With GW (G0W0 from PBE), we obtain for orthorhombic Al1 Ga1 In1 N3 (Imm2) a calculated energy band gap of 1.9 eV.

With GGA-PBEsol, we obtain for orthorhombic Al1 As6 In1 Sc3 Y1 (Pmm2) a calculated energy band gap of 0.0 eV.

With GGA-PBEsol, we obtain for B2 MgSc (uniaxial ε_[110] = +1.6%, ε<sub>⊥</sub> = 0) a calculated energy band gap of 0.0 eV.

With GGA-PBE, we obtain for KLaZr2O6 (I-42m) (+4.5% biaxial strain in the (100) plane, other dimensions held) a calculated energy band gap of 3.3 eV.

With r2SCAN+rVV10, we obtain for trigonal ordered ZrS<sub>0.75</sub>Se<sub>1.25</sub> (P3m1) a calculated energy band gap of 0.0 eV.

Calculations on MgBi2O6 (P42/mnm) with r²SCAN (remark: doubtful: the gap is so narrow that the bands may be crossed or inverted) yield a calculated energy band gap of 0.0 eV. When it is measured, the band gap is 1.61 eV (trirutile).

With MS2, we obtain for Li2MnSiO4 (Fmm2) a calculated energy band gap of 2.2 eV.

Calculations on monoclinic Ni1 Pd1 Pt2 Si4 (Pm) with optB88-vdW yield a calculated energy band gap of 0.0 eV.